Simulation summary

rhombohedral ordered In₀.₅Ga₀.₅S₀.₅Se₀.₅ (space group R3m), point defect Cd_In, substitution level 1/7; PBE+D3(BJ); a-axis lattice constant 3.823 Å; lattice constant c 23.52 Å; average distance from the impurity site to the 4 nearest atoms 2.612 Å; per-atom volume change ΔV/V_0 -0.989 %